Crystal; Symmetry; Case; Functional; Remark; Result
Ag2Ga2TeS3; C2; -; r2SCAN meta-GGA; -; "elastic constant (C11) 79.7 GPa; elastic constant (C12) 48.7 GPa; elastic constant (C13) 46.0 GPa; elastic constant (C22) 73.4 GPa; elastic constant (C23) 51.6 GPa; elastic constant (C33) 92.7 GPa"
CsAsF4; P21; -; r2SCAN meta-GGA; -; "percent change of axes for 1 percent of volume (a) 0.26; percent change of axes for 1 percent of volume (b) 0.38; percent change of axes for 1 percent of volume (c) 0.49"
AgIn(SeO4)2; R-3; -; HSE06 hybrid DFT; -; "electronic permittivity 3.22; refractive index 1.79; birefringence 0.013; reflectance below the gap 0.081; electronic polarisability 16.2 Å³ per formula unit"
tetragonal Nd4Si2O7Se3; I41/amd, No. 141; at 600 K; r2SCAN meta-GGA; -; "frequency below which heat is carried in 100 nm grains (50%) 54 cm-1; frequency below which heat is carried in 100 nm grains (90%) 256 cm-1"
Nb3S4; P63/m; -; r2SCAN meta-GGA; without LO-TO splitting; highest zone-center phonon frequency 405 cm⁻¹
orthorhombic InGd3O6; Cmc21, No. 36; -; r2SCAN and HSE06; -; "strongest infrared line 272 cm-1; strongest infrared line's intensity 1793 km/mol; total infrared intensity 7678 km/mol; highest polar longitudinal frequency 646 cm-1"
monoclinic Ca4SrP8; C2/m, No. 12; -; r2SCAN meta-GGA; -; "electron Frohlich coupling 0.900; electron polaron binding 31 meV; electron polaron mass 0.64 m_e; hole Frohlich coupling 0.964; hole polaron binding 33 meV; hole polaron mass 0.81 m_e"
trigonal Zn2EuAs2; P-3m1, No. 164; -; r2SCAN meta-GGA; may be too low, without LO-TO splitting; highest phonon frequency 211 cm-1
orthorhombic SiP; -; at 300 K; r2SCAN+rVV10; -; "median speed (heat carriers along the best direction) 3.4 km/s; median lifetime (heat carriers along the best direction) 37 ps"
trigonal HfLiKCl6; P-31c, No. 163; -; r2SCAN+rVV10; -; "mean on site force constant (K) 34 N/m; mean on site force constant (Li) 25 N/m; mean on site force constant (Hf) 253 N/m; mean on site force constant (Cl) 76 N/m"
monoclinic NbAlO4; P2/c, No. 13; -; r2SCAN meta-GGA; -; "rms displacement at 298 K (Al, a) 0.062 Å; rms displacement at 298 K (Al, b) 0.064 Å; rms displacement at 298 K (Al, c) 0.059 Å; rms displacement at 298 K (Nb, a) 0.059 Å; rms displacement at 298 K (Nb, b) 0.059 Å; rms displacement at 298 K (Nb, c) 0.053 Å"
AgPtCl2F4; C2/m; -; r2SCAN meta-GGA; "has imaginary modes; may be too low, without LO-TO splitting"; highest phonon frequency 566 cm-1
monoclinic Mg2AsO4F; Cc, No. 9; -; r2SCAN meta-GGA; signs depend on the cell's orientation; "piezoelectric strain coefficient (d11) -1.5 pC/N; piezoelectric strain coefficient (d12) -1.1 pC/N; piezoelectric strain coefficient (d13) 1.4 pC/N; piezoelectric strain coefficient (d15) -1.7 pC/N; piezoelectric strain coefficient (d24) 0.2 pC/N; piezoelectric strain coefficient (d26) -2.0 pC/N"
stannite-type FeCu2GeSe4; -; at 300 K; r2SCAN meta-GGA; -; "frequency below which heat is carried (50%) 33 cm-1; frequency below which heat is carried (90%) 80 cm-1"
monoclinic V3ScO9; C2/c, No. 15; electrons in the conduction band; HSE06+SOC; -; "highest power factor over relaxation time (300 K) 4.8 ×10¹⁰ W/(m K² s); highest power factor over relaxation time (600 K) 8.9 ×10¹⁰ W/(m K² s); highest power factor over relaxation time (900 K) 11 ×10¹⁰ W/(m K² s)"
SrCoN3; C2/m; -; r2SCAN meta-GGA; -; "mean phonon frequency (Sr) 124 cm-1; mean phonon frequency (Co) 263 cm-1; mean phonon frequency (N) 553 cm-1"
hexagonal Bi3Ba5; P63/mcm, No. 193; -; r2SCAN+rVV10; -; "mean linear thermal expansion (100 K) 17.6 ppm/K; mean linear thermal expansion (200 K) 18.5 ppm/K; mean linear thermal expansion (300 K) 18.7 ppm/K; mean linear thermal expansion (400 K) 18.8 ppm/K"
rhombohedral PtMgO3; R3c, No. 161; at 300 K; r2SCAN meta-GGA; -; "cubic forces at classical thermal displacements percent of harmonic 13; four phonon percent of heat carrying phonons scattering 3; tunnelling percent of conductivity 1"
orthorhombic BaSb2O6; Fddd, No. 70; -; r2SCAN meta-GGA; -; highest phonon frequency 709 cm-1
monoclinic Ca3P2; C2/m, No. 12; at 600 K; r2SCAN+rVV10; -; "cubic forces at classical thermal displacements percent of harmonic 25; four phonon percent of heat carrying phonons scattering 15; tunnelling percent of conductivity 29"
trigonal CrDyTeO6; P-31c, No. 163; -; r2SCAN+U; -; "rms displacement along one axis at 298 K (Dy) 0.066 Å; rms displacement along one axis at 298 K (Cr) 0.059 Å; rms displacement along one axis at 298 K (Te) 0.053 Å; rms displacement along one axis at 298 K (O) 0.075 Å"
AgHg2InS4; I-42m; holes; HSE06+SOC; -; highest power factor over relaxation time (with a coefficient of at least 100 microvolt per K, 300 K) 13 ×10¹⁰ W/(m K² s)
rhombohedral BaNb2O11P2; R-3m, No. 166; mobile holes (h⁺); HSE06+SOC; -; "highest power factor over relaxation time (300 K) 31 ×10¹⁰ W/(m K² s); highest power factor over relaxation time (600 K) 41 ×10¹⁰ W/(m K² s); highest power factor over relaxation time (900 K) 45 ×10¹⁰ W/(m K² s)"
monoclinic ScBiO3; P21/c, No. 14; -; r2SCAN meta-GGA; -; "highest phonon frequency 644 cm-1; highest longitudinal phonon frequency at gamma 635 cm-1; mean phonon frequency 307 cm-1; Debye temperature of the mean phonon frequency 589 K; widest phonon gap 0 cm-1; zero point energy 57.1 meV/atom"
NaLaCoWO6; P21; -; r2SCAN+U; -; isochoric specific heat at 298 K 0.397 J/(g K)
tetragonal LiRbSe; P4/nmm, No. 129; -; r2SCAN+rVV10; -; "mean phonon frequency (Rb) 79 cm-1; mean phonon frequency (Li) 300 cm-1; mean phonon frequency (Se) 109 cm-1"
trigonal CrLiRbO4; P31c, No. 159; mobile holes (h⁺); HSE06+SOC; -; "highest power factor over relaxation time (300 K) 19 ×10¹⁰ W/(m K² s); highest power factor over relaxation time (600 K) 26 ×10¹⁰ W/(m K² s); highest power factor over relaxation time (900 K) 24 ×10¹⁰ W/(m K² s)"
orthorhombic Al3Co; Pnma, No. 62; -; r2SCAN meta-GGA; -; "mean phonon frequency (Co) 217 cm-1; mean phonon frequency (Al) 275 cm-1"
monoclinic In2Sr2O5; C2/m, No. 12; -; r2SCAN meta-GGA; -; "vibrational free energy (50 K) 51 meV/atom; vibrational free energy (100 K) 49 meV/atom; vibrational free energy (200 K) 37 meV/atom; vibrational free energy (298 K) 16 meV/atom; vibrational free energy (600 K) -87 meV/atom; vibrational free energy (1000 K) -280 meV/atom"
triclinic SbO5S; P-1, No. 2; -; r2SCAN meta-GGA; -; "electron Frohlich coupling 3.37; electron polaron binding 170 meV; hole Frohlich coupling 4.57; hole polaron binding 233 meV; mean longitudinal polar phonon 48 meV"
diaboleite (Pb2CuO4H4Cl2); -; -; r2SCAN+rVV10; -; "mean phonon frequency (Pb) 76 cm-1; mean phonon frequency (Cu) 201 cm-1; mean phonon frequency (O) 399 cm-1; mean phonon frequency (H) 1622 cm-1; mean phonon frequency (Cl) 127 cm-1"
Na2CuScF7; Pnma; at 300 K; r2SCAN meta-GGA; -; "lattice thermal conductivity within one 100 nm grain (a) 1.4 W/(m K); lattice thermal conductivity within one 100 nm grain (b) 1.4 W/(m K); lattice thermal conductivity within one 100 nm grain (c) 1.2 W/(m K)"